Simulation summary

- amorphous form of InGaZnO4, In atom (neighbours O at 2.06, 2.09, 2.11 and 2.17 Å; nearest metal Zn at 2.98 Å; 2.07 Å from the defect) at an O vacancy (charge +1; the missing O was bonded to 3 In and 1 Ga; nearest metals In at 2.1 Å, In at 2.2 Å, In at 2.3 Å, Ga at 2.3 Å and Ga at 3.3 Å): r2SCAN (remark: not checked against measurements; a learned potential made the glass; it may ionize in a larger cell; this method's Ga and In couplings were 30 to 70% too small in two measured radicals; the isotropic part lacks core polarization; this form is never the stable one in HSE06) isotropic ¹¹⁵In hyperfine coupling 879 MHz, principal ¹¹⁵In hyperfine value (smallest in size) 845 MHz, principal ¹¹⁵In hyperfine value (middle in size) 849 MHz, principal ¹¹⁵In hyperfine value (largest in size) 943 MHz
- molybdenum disilicide (No. 139), migration of the tin interstitial: r2SCAN (remark: not checked against measurements; may not be converged with the cell's size; a lower, disordered structure isn't counted) solution energy at the highest saddle (against bulk Sn) 9.87 eV
- butanal adsorbed on amorphous Si2N2O with 1.7 NH2, 3.4 OH and 3.4 NH per nm², molecular adsorbate, areal density 0.85 nm⁻²: ωB97M-V//r2SCAN+rVV10 (remark: not checked against measurements; one small patch, and a learned potential made the glass; the surface is metastable, as it has a lower form) adsorption energy (negative if bound) -1.34 eV
- HCN/W(110): r2SCAN+rVV10//rev-vdW-DF2 (remark: the same calculation in rev-vdW-DF2 missed its lab check on binding energies) harmonic free energy of adsorption at 10 Pa (200 °C) -2.80 eV, harmonic free energy of adsorption at 10 Pa (300 °C) -2.54 eV, harmonic free energy of adsorption at 10 Pa (400 °C) -2.28 eV
- hexagonal wurtzite Al0.67Sc0.33N with a cation-site Be fraction of 2.08% and an anion-site O fraction of 2.08%, unstressed, disorder represented by a single Al31Sc16BeN47O quasirandom cell: r2SCAN+rVV10 mean Bader charge of Al 2.49 e, mean Bader charge of Sc 1.89 e, mean Bader charge of Be 1.73 e, mean Bader charge of N -2.29 e, mean Bader charge of O -1.40 e
- gas-phase reaction Si2H6 → SiH4 + SiH2: ωB97M-V magnitude of the transition state's imaginary frequency 321 cm-1, Si-H distance in the transition state (breaking bond) 1.654 Å, Si-Si distance in the transition state (breaking bond) 2.414 Å, Si-H distance in the transition state (forming bond) 1.708 Å
- amorphous form of Ga2O3, Ga atom (bonded to 4 O and 1 H; to 4 O without the defect; 1.96 Å from the defect) at interstitial H (charge -1; as H on metal; nearest metals Ga at 1.6 Å, Ga at 2.0 Å, Ga at 2.7 Å, Ga at 2.8 Å and Ga at 3.2 Å): HSE06 on r2SCAN geometries (remark: such values missed their lab check; a learned potential made the glass; usually not the lowest form at this charge; the sign means little, as η is near 1) quadrupole coupling C_Q of ⁷¹Ga -14.9 MHz
- lithium- and indium-codoped wurtzite ZnO, with 8.33% and 8.33% of cation sites occupied, respectively, zero pressure, one Zn40Li4In4O48 SQS, single-domain state: HSE06 (remark: the same calculation in r2SCAN+rVV10 missed its lab check) piezoelectric constant d33 13.1 pm/V, piezoelectric constant d31 -5.9 pm/V, piezoelectric constant d15 -10.5 pm/V, piezoelectric constant d33,f of a clamped film (along c) 6.77 pm/V